First-principles data

According to MS0, SbSO (I4/mmm, tetragonal) has a formation energy from the elements of -0.7 eV per atom. At the r²SCAN level, Cs2PtC6N6 (P-31m, trigonal) shows a single-crystal elastic constant C33 of 11.63 GPa, a single-crystal elastic constant C44 of 5.85 GPa, a Poisson's ratio (Hill) of 0.399, a longitudinal sound velocity vl (polycrystalline) of 2.479 km s⁻¹, an aggregate shear-wave velocity VS of 1.018 km s⁻¹ and an elastic-constant Debye temperature TD of 115.6 K. According to MACE-MPA-0+D3(BJ) (machine-learned potential), C6H16Cu2N2O12 (P-1, triclinic) (pressure: 1.5 GPa) has a lowest zone-center optical phonon frequency (negative if imaginary) of 43.27 cm⁻¹. According to r²SCAN+D3(BJ), V3Se4Te2 (P3m1, trigonal) (AFM, alternating (11-20) planes) has a net magnetization of 0.0 μ_B/atom. At the SevenNet-0 (machine-learned potential) level, MgZn4STe4 (I-4m2, tetragonal) (uniaxial strain ∥ [110]: +4.5%) shows an average volume per atom of 29 A^3/atom. According to r²SCAN, Co4AgSn5 (P4/mmm) (remark: doubtful) has a formation energy from the elements of 0.3 eV per atom. According to HSEsol, LiN3 (R-3m, rhombohedral) has a theoretical band gap of 4.8 eV. According to PBEsol+SOC, MnNi5Ga4 (P4/mmm) (at 20 GPa) has a DOS near EF (about ±0.2 eV) of 0.508 states/eV per atom, a max. atomic spin moment ms of 3.276 Bohr magnetons and a maximum on-site orbital magnetic moment (absolute value) of 0.019 Bohr magnetons. At the HSE06 level, K2Sb2SSe3 (P1, triclinic) (pressure: 8 GPa) shows an electron band mass of 0.31 m₀. According to HISS+SOC, LaPdSi2 (Cmcm, orthorhombic) (ε_biax = +2.25% in the (001) plane) (remark: doubtful: the k-mesh, or the interpolation on it, may be too coarse) has a DOS near EF (about ±0.2 eV) of 0.320 states/eV per atom. At the GGA-PBEsol level, Ta2V2Cr7WMo4 (I-42m) shows a formation energy from the elements of 0.0 eV per atom. According to GGA-PBE, BaCo6Ni3As5 (P63/mmc) has a net magnetization of 0.1 μ_B/atom. At the GGA-PBEsol level, PdZnIn4 (P4/mmm, tetragonal) shows a single-crystal elastic constant C33 of 85.30 GPa, a single-crystal elastic constant C44 of 32.71 GPa, a Poisson's ratio (Hill) of 0.320, a longitudinal sound velocity vl (polycrystalline) of 3.552 km s⁻¹, an aggregate shear-wave velocity VS of 1.829 km s⁻¹ and an elastic-constant Debye temperature TD of 217.6 K. At the r²SCAN level, Au3Ag7 (C2/m) shows a DOS near EF (about ±0.2 eV) of 0.249 states/eV per atom, a Hill-averaged shear modulus GH of 30.60 GPa, a Young's modulus E in the Hill approximation of 84.44 GPa, a Poisson's ratio (Hill) of 0.380, a longitudinal sound velocity vl (polycrystalline) of 3.499 km s⁻¹ and an aggregate shear-wave velocity VS of 1.541 km s⁻¹. According to SevenNet-l3i5 (machine-learned potential), Mn2Pd5Co (P3m1, trigonal) has an average volume per atom of 15 A^3/atom. At the GGA-PBEsol level, Al3GaP4S12Se4 (P1) (+1% biaxial strain in the (001) plane, other dimensions held) shows a theoretical band gap of 1.8 eV.